DFT-LDA run on rutile TiO2 supercell (16 formula units) containing 1 oxygen vacancy and 2 Al substituting for Ti, lowest arrangement found, (101) film strained 50% of the way to the lattice of IrO2, space group Cm, the ideal rutile cell's axes, single domain at 0 K and fixed strain (remark: the same calculation in r2SCAN+rVV10 missed its lab check; the rutile cell can't hold a distortion that may lower it; functionals give different space groups; for one orientation of the dopants; the cell is polar, so this may be a frozen ferroelectric's response; r2SCAN+rVV10 missed a lab check of how strain shifts anatase's soft mode; undoped rutile TiO2 comes out much too soft) finished: out-of-plane induced polarization at 1 MV/cm (softer sense) = 15.30 μC/cm2, energy density ∫E dP on charging to 1 MV/cm in the softer of the two out-of-plane directions = 6.21 J/cm³
LAK on r2SCAN geometries run on amorphous In-Ga-Zn oxide (In:Ga:Zn = 1:2:1), O atom (bonded to 2 In and 2 Ga at 1.86 to 2.32 Å), defect-free, quenched sample 3 (remark: such values missed their lab check; a learned potential made the glass) finished: ¹⁷O QCC (C_Q) = 2.21 MHz
r2SCAN+rVV10 run on clean NiAl(110), surface Ni atom (bonded to 6 Al and 4 Ni, and to Zn of the adsorbate; 0.2 Å below the adsorbate-free surface's top heavy atom; one of 2 alike) beside reacted ZnMe2 (split into CH3Zn (on Al and Ni) and CH3 (on Al and Ni)), surface coverage 1.08 nm⁻² (remark: other products may be lower) finished: shortest Ni–Al bond length = 2.40 angstrom, longest Ni–Al bond = 2.50 angstrom, shortest Ni–Ni bond length = 2.79 angstrom, longest Ni–Ni bond length = 2.87 angstrom, nickel–zinc bond distance to the adsorbate = 2.47 angstrom
PBE0-D3(BJ) on r2SCAN+rVV10 geometries run on Si40O40N18C10H14 model of amorphous SiOCN with 11 at.% hydrogen, one NH3 molecule, at the minimum-energy site of one simulation cell, centre 2.18 Å from the closest atom of the guest-free glass, closest contact N···H = 2.12 Å (remark: not checked against measurements; the glass is a bond-switching model) finished: incorporation energy relative to the isolated gas species (negative if bound) = -0.65 eV
r2SCAN on HSE06 geometries run on MgO (Fm-3m), B on Mg's site, charge 0, spin 1/2, about C3v symmetry, nucleus: O with 6 Mg at 2.04 to 2.13 Å, 4.18 Å from the atom with the most spin, mean of 6 alike (remark: in a test radical the isotropic part was over 25% off the all-electron value) finished: a_iso(¹⁷O) = -6.29 MHz, electron–nuclear dipolar coupling constant T for ¹⁷O (A∥ = A_iso + 2T) = -0.36 MHz
B2GP-PLYP-D3(BJ)//ωB97X-D3(BJ) run on ionizing electron–Ir(CO)(NH3) collision producing Ir(NH3) + CO⁺ + 2e in the gas phase (remark: not checked against measurements; spin-contaminated) finished: E_th (thermochemical, 0 K) = 17.79 eV
HSE06 on r2SCAN geometries run on amorphous-phase InGaZnO4, O atom (bonded to 2 In, 1 Ga and 1 Zn; 3.07 Å from the defect) at an O vacancy holding two H (charge +2; as one H on metal and a hydroxyl; the missing O was bonded to 1 Ga and 3 Zn; nearest metals Zn at 1.8 Å, Zn at 1.9 Å, Zn at 2.7 Å, Ga at 3.1 Å and In at 3.4 Å) (remark: such values missed their lab check; a learned potential made the glass) finished: ¹⁷O QCC (C_Q) = -1.45 MHz
r2SCAN+rVV10 run on wurtzite-type AlN with zinc substituted on 8.33% and silicon on 8.33% of the cation sites, (0001)-oriented film at +1% biaxial strain, single Al40Zn4Si4N48 special quasirandom structure, lowest unconstrained polarization-switching path found for 48 formula units finished: transition-state volume per cation = 21.38 Å^3, lattice parameter ratio c/a of the transition-state structure = 1.608, calculated band gap E_g (at the transition state) = 3.53 eV
harmonic transition-state theory on optB88-vdW//rev-vdW-DF2 run on scission of surface-bound Ti(NH3)Cl2 into surface-bound TiCl2 and NH3 on the N/Ti termination of TiN(100) (remark: the same calculation in rev-vdW-DF2 missed its lab check on barriers) finished: log10 k_fwd (s⁻¹) at 200 °C = 9.4, log10 k_fwd (s⁻¹) at 300 °C = 9.9, log10 k_fwd (s⁻¹) at 400 °C = 10.3, log10 k_b (s⁻¹ per site, unit coverages) at 300 °C = 10.2
r²SCAN run on monoclinic HfO2(010) between W(110) electrodes with 5.6 more O per nm², W atom (bonded to 2 O at 2.13 to 2.17 Å and 8 W at 2.63 to 3.25 Å; in the electrode's outer plane) in a stack (remark: one small model of the interface) finished: q_Bader(W) in the ground state = 0.62 e
r2SCAN+rVV10 run on rutile-type TiO2 with 1 substitutional In on the Ti sublattice and 1 interstitial Li per 8-formula-unit cell, space group P1, lowest-energy configuration sampled, fully relaxed at zero pressure, a ≤ b in the parent rutile frame (remark: this method missed its lab check; functionals disagree on how polar it is; the cell is polar, so this may be a frozen ferroelectric's response; undoped rutile TiO2 comes out much too soft) finished: a-axis soft-mode frequency = 57 cm⁻¹, wavenumber of the soft transverse optical phonon polarised along b = 57 cm⁻¹, soft-mode frequency (E ∥ c) = 113 cm⁻¹, soft-mode fraction of the ionic dielectric constant along a = 0.30, soft-mode fraction of the ionic dielectric tensor component ε_ion,bb = 0.20, ratio of the soft-mode dielectric strength to the ionic permittivity along c = 0.24
r2SCAN ΔSCF on r2SCAN+rVV10 geometries run on bare Co(0001), O atom (in ClMoO2; bonded to Mo) of reacted MoO2Cl2 (split into ClMoO2 (on Co) and Cl (on Co)), coverage 1.19 per nm² (remark: its lab check passed, but had no case like this; other products may be lower) finished: O 1s core-electron binding energy (CEBE) from E_F on a scale anchored to one measured line = 529.75 eV
r²SCAN run on amorphous InZnO_x (In/Zn = 1/3), O atom (bonded to 3 Zn; 3.50 Å from the defect) at an O vacancy holding one H (charge -1; as H on metal; the missing O was bonded to 4 Zn; nearest metals Zn at 1.3 Å, Zn at 1.7 Å, Zn at 1.7 Å, Zn at 2.8 Å and In at 3.3 Å) (remark: such values missed their lab check; a learned potential made the glass; it may ionize in a larger cell; metals trap two of the electrons, and in HSE06 such forms are almost never as stable as charge +1; includes a lasting rearrangement of the glass) finished: ¹⁷O QCC (C_Q) = 4.37 MHz, asymmetry parameter η of the electric field gradient tensor = 0.61
r2SCAN+rVV10//rev-vdW-DF2 run on reaction MoH2(cyclo[C(CH2CH2)CHCHCHCH])(EtCp)* → MoH2(EtCp)* + cyclo[C(CH2CH2)CHCHCHCH]* on Mo(110) (remark: this method puts whole depositions too far uphill) finished: energy of reaction with all species adsorbed separately = -0.57 eV
r2SCAN+rVV10 run on GaN(0001) with 0.75 ML NH2 and 0.25 ML NH3 on the top-layer Ga atoms, band of the torsion of NH2 bonded to Ga (the 4th highest in wavenumber of 4 such; 2 modes per cell), 1.0 nm² supercell (remark: not checked against measurements; the slab has an unscreened polarization field; less sure, as it couples to atoms that were held) finished: out-of-plane IR intensity per cell = 0.0 km/mol
r²SCAN run on orthorhombic TiSi2 (Fddd), mode I cleavage on (001), C54-type structure, setting with b < a < c, cleavage between layers 2.13 Å apart, mixed Ti/Si termination on both faces finished: unrelaxed E_sep (opening δ = 1.05 Å) = 2.860 J/m2, unrelaxed E_sep (opening δ = 1.4 Å) = 3.376 J/m2, unrelaxed E_sep (opening δ = 1.9 Å) = 3.719 J/m2, unrelaxed E_sep (opening δ = 2.6 Å) = 3.934 J/m2, unrelaxed E_sep (opening δ = 3.6 Å) = 4.026 J/m2, ideal work of separation (rigid, fully separated) = 4.056 J/m2
CCSD(T)//ωB97X-D3(BJ) run on gaseous ReOF2, name: difluorooxorhenium (remark: not checked against measurements) finished: vertical IE = 9.68 eV, vertical electron affinity (VEA) = 1.37 eV
one-shot HSE06 on r2SCAN+rVV10 orbitals and geometries run on unsupported (110) nanosheet comprising 12 cationic layers of m-ZrO2 (P21/c), uncovered surfaces (remark: not checked against measurements; the k-mesh can miss a band edge) finished: EA (bulk band edge, mean of both faces) = 1.53 eV
r2SCAN (VASP) run on Au (Fm-3m), Ca on Au's site at the intrinsic stacking fault on (111) (remark: this method missed its lab check) finished: change in fault energy per 1% of sites, estimated for a dilute random solid solution = -0.9 mJ/m²
GGA-PBEsol run on Sr3Hf2O7 (Ruddlesden-Popper), orthorhombic Cmc2_1, stress-free, axes of the undistorted Ruddlesden-Popper cell, a ≤ b (remark: not checked against measurements) finished: average a-axis polar displacement of hafnium atoms = 0.015 angstrom, average polar displacement of Hf along b = 0.015 angstrom, mean polar off-centring of hafnium along the c axis = 0.000 angstrom, polarization P from ionic displacements and formal charges = 5.4 μC/cm2
optB88-vdW//r2SCAN+rVV10 run on bare W(110), reaction [C8H20NSi]* + Hf(NMe2)4 → NMe2* + [C8H20NSi]Hf(NMe2)3* (Hf(NMe2)4 = tetrakis(dimethylamido)hafnium) at a full inhibitor layer of butyl(dimethylamino)dimethylsilane (bound by SiMe2(nBu)(NMe2) → SiC8H20N* + ½ H2; 2.0 per nm²), 1.48 nm² cell (remark: not checked against measurements; from a constrained structure, not a true saddle) finished: energy of the transition state with respect to the separated reactants = 1.98 eV, E_a from the adsorbed state = 3.18 eV
r²SCAN run on tetragonal MoSi2 (I4/mmm), free-standing (001) nanofilm (thickness 0.39 nm), [010] transport at 300 K, 3 atomic layers, two Si-terminated surfaces with an as-cut outer Si–Mo interlayer distance of 1.29 Å (remark: not checked against measurements; the relaxation wasn't fully converged; magnetic here, unlike the bulk, perhaps spuriously; functionals differ widely on its moments) finished: Sharvin conductance per unit width = 5.25 G₀/nm, ballistic conductance per unit area = 1.04 ×10¹⁵ S/m², area-normalized ballistic conductance relative to bulk = 9.60, (σ/τ)/(σ/τ)_bulk at equal constant τ = 9.64, majority-spin fraction of the ballistic conductance = 34 %
r2SCAN+rVV10 run on LiF(100) surface, reaction Li(C2H5)* → Li vacancy + Li(C2H5)(g) at a top Li atom (originally bonded to 5 F), surface unit cell of 1.18 nm² (remark: not checked against measurements) finished: E_des of the etch product = 3.17 eV
HISS run on O-deficient site (V_O) with added F close to the a-Al2O3/a-InGaZn4O7 interface, 5.2 Å from interface 1 on the amorphous Al2O3 side (remark: one site in one model; a nearby site is lower; a lower state of another sort isn't counted; includes a wider rearrangement of the stack; a lower structure may be missing; not checked against measurements) finished: DFT reaction energy of passivation against F2 molecules, E_F at mid-gap in amorphous InGaZn4O7 (negative values exothermic) = -3.07 eV, reaction energy of passivation by HF with release of 1/2 H2, Fermi level at midgap of amorphous InGaZn4O7 (negative = exothermic) = -0.03 eV
r2SCAN+rVV10 run on Ge(110), with one H on each top Ge atom, etch step (*Ge)(*GeH)2GeF + H2O(g) → (*Ge)(*GeH)GeF(OH) + *GeH2 (H2O breaking the Ge-Ge chain bond), 1.36 nm² cell finished: outward dipole moment of the cell at the TS relative to the unreacted surface = 0.10 e Å, Hirshfeld charge on the reacting O atom at the transition state = -0.20 e, Hirshfeld charge on the reacting H atom at the transition state = 0.03 e, change in outward dipole moment per cell from the initial surface to the adsorbed products = 0.10 e Å
ωB97M-V//ωB97X-D3(BJ) run on gaseous ZrBr2, name: zirconium dibromide (remark: not checked against measurements) finished: IE_ad = 7.15 eV, vertical electron affinity (VEA) = 1.49 eV
B2GP-PLYP-D3(BJ)//ωB97X-D3(BJ) run on O⁻ formation from gaseous TeO2Br2 by electron-induced ion-pair dissociation, leaving TeOBr2⁺ (remark: not checked against measurements) finished: E_th (thermochemical, 0 K) = 10.72 eV
HSE run on low quartz (SiO2), complex of a boron atom occupying a silicon lattice site and a phosphorus atom occupying a silicon lattice site, charge +1, spin 1/2, about C1 symmetry, nucleus: O with 1 B at 1.46 Å and 1 Si at 1.67 Å, 2.17 Å from the atom with the most spin finished: ¹⁷O principal hyperfine coupling constant (smallest in magnitude) = 17.2 MHz, principal component of A(¹⁷O) with the second-largest magnitude = 17.4 MHz, ¹⁷O HFC principal value A_ii (greatest in magnitude) = -197 MHz, core spin-polarisation contribution to A_iso(¹⁷O) = 59.7 MHz
PBEsol + dilute-defect thermodynamics run on AuAl (P21/m), 0.2 at.% excess Al, cell with β = 92° (remark: the same calculation in r2SCAN missed its lab check on diffusion in compounds; a lower path may exist) finished: effective activation energy at 300 °C of diffusion by the Au vacancy, formation plus migration (across (001)) = 1.75 eV, effective activation energy at 300 °C of diffusion by the Al antisite-vacancy pair, formation plus migration (across (001)) = 1.64 eV, effective activation energy at 300 °C of diffusion by the Au antisite-vacancy pair, formation plus migration (across (001)) = 4.32 eV, effective activation energy at 300 °C of diffusion by the divacancy, formation plus migration (across (001)) = 2.44 eV, effective activation energy at 300 °C of diffusion by the Al interstitial, formation plus migration (across (001)) = 2.32 eV
r2SCAN+rVV10 run on LaAlO3 perovskite, (111) epilayer with -2% biaxial strain, sp. gr. C2/m, pseudocubic a ≤ b ≤ c (remark: not checked against measurements; its symmetry isn't settled; from finite fields, so perhaps 2-3% low) finished: ion-clamped dielectric constant in the a direction = 4.39, ε_∞ (E ∥ b) = 4.42, ε_∞ along c = 4.43
r2SCAN+rVV10 run on a 2-atom Mo cluster on Ta(110), lowest flat-lying form finished: minimum Mo–Mo distance within the cluster = 2.22 angstrom, d_min to surface Ta = 2.56 angstrom, overall charge state of the cluster from Bader charge analysis = -0.66 e, Hirshfeld-partitioned net spin moment on the supported cluster = 0.0 μ_B, adhesion energy of the cluster to the support, without cluster relaxation energy (positive = attractive) = 7.87 eV
scalar-relativistic Hartree-Fock run on an isolated pair of neutral Na and Zr atoms, lowest electronic state found, relative to the separate atoms (remark: not checked against measurements) finished: interatomic potential energy U(r) at r = 0.2 Å = 8363.4 eV, interatomic potential energy U(r) at r = 0.25 Å = 5214.2 eV, interatomic potential energy U(r) at r = 0.3 Å = 3401.8 eV, interatomic potential energy U(r) at r = 0.35 Å = 2322.8 eV, interatomic potential energy U(r) at r = 0.4 Å = 1655.4 eV, interatomic potential energy U(r) at r = 0.45 Å = 1221.1 eV